Crystal & Space group & Functional & Formation energy [eV per atom] \\
\hline
C$_{4}$HfTa$_{2}$U & #194 & DFT (PBE) & -0.65 \\